Crystal, Symmetry, Theory, Calculated Eg^dir [eV]
rhombohedral Li2SiTeO6, "R3, No. 146", HSE, 5.80